DFT results

[r2SCAN] tetragonal BeSe2Zn (space group I-42d): mean clamped-ion dielectric constant = 5.997, isotropically averaged refractive index n(λ → ∞) = 2.449, birefringence Δn (ne − no) = -0.032
[HISS] Co4NiPtGa6 (space group I4/mmm), at 10 GPa: density of states N(E) averaged over approximately EF ± 0.4 eV = 0.170 states/eV per atom